Simulation summary

r²SCAN run on ScRu2Sn [Fm-3m, no. 225] finished: colour CIELAB (L*) = 75, colour CIELAB (a*) = -1, colour CIELAB (b*) = 12, colour CIELAB (C*) = 12
r²SCAN run on Y3Pd3Ga8 [C2/m] finished: colour CIELAB (L*) = 81, colour CIELAB (a*) = 0.00, colour CIELAB (b*) = 4, colour CIELAB (C*) = 4
r²SCAN run on LaPd3PtB [P6/mmm, no. 191] finished: colour CIELAB (L*) = 79, colour CIELAB (a*) = 1, colour CIELAB (b*) = 2, colour CIELAB (C*) = 2
r²SCAN run on Fe3Ni2Pd [Cmmm, no. 65] finished: colour CIELAB (L*) = 83, colour CIELAB (a*) = 0.00, colour CIELAB (b*) = 5, colour CIELAB (C*) = 5
r²SCAN run on HfCu4Zn8 [I4/mmm, no. 139] finished: colour CIELAB (L*) = 81, colour CIELAB (a*) = 7, colour CIELAB (b*) = 10, colour CIELAB (C*) = 12
r2SCAN+rVV10 run on La6P3SeS2 [C2/m, no. 12] finished: colour CIELAB (L*) = 53, colour CIELAB (a*) = -10, colour CIELAB (b*) = -11, colour CIELAB (C*) = 15
r²SCAN run on Pt5ZnGe [P4/mmm, no. 123] finished: colour CIELAB (L*) = 83, colour CIELAB (a*) = -2, colour CIELAB (b*) = -3, colour CIELAB (C*) = 3
r²SCAN run on Ba3CaZn3 [Cmcm, no. 63] finished: colour CIELAB (L*) = 83, colour CIELAB (a*) = 0.00, colour CIELAB (b*) = 5, colour CIELAB (C*) = 5
r²SCAN run on Sc2Ru2Ga [Immm, no. 71] finished: colour CIELAB (L*) = 78, colour CIELAB (a*) = 0.00, colour CIELAB (b*) = 0.00, colour CIELAB (C*) = 1
r²SCAN run on NiCuSb2 [P-3m1, no. 164] finished: colour CIELAB (L*) = 85, colour CIELAB (a*) = 2, colour CIELAB (b*) = 8, colour CIELAB (C*) = 8
r²SCAN run on Ti3Ga2Al [Cmmm, no. 65] finished: colour CIELAB (L*) = 75, colour CIELAB (a*) = 1, colour CIELAB (b*) = 0.00, colour CIELAB (C*) = 1
r2SCAN+rVV10 run on CdIn4Sb4S [R3m, no. 160] finished: colour CIELAB (L*) = 70, colour CIELAB (a*) = 0.00, colour CIELAB (b*) = 5, colour CIELAB (C*) = 5
r²SCAN run on Mg2Rh [P-62m] finished: colour CIELAB (L*) = 80, colour CIELAB (a*) = 1, colour CIELAB (b*) = 2, colour CIELAB (C*) = 2
r²SCAN run on Ca2Ir4GeSi3 [P-4m2] finished: colour CIELAB (L*) = 79, colour CIELAB (a*) = 2, colour CIELAB (b*) = 6, colour CIELAB (C*) = 6
r²SCAN run on YPtAg2 [I4/mmm, no. 139] finished: colour CIELAB (L*) = 75, colour CIELAB (a*) = -2, colour CIELAB (b*) = 1, colour CIELAB (C*) = 2
r²SCAN run on HfNb5Mo6 [Immm, no. 71] finished: colour CIELAB (L*) = 79, colour CIELAB (a*) = 2, colour CIELAB (b*) = 0.00, colour CIELAB (C*) = 2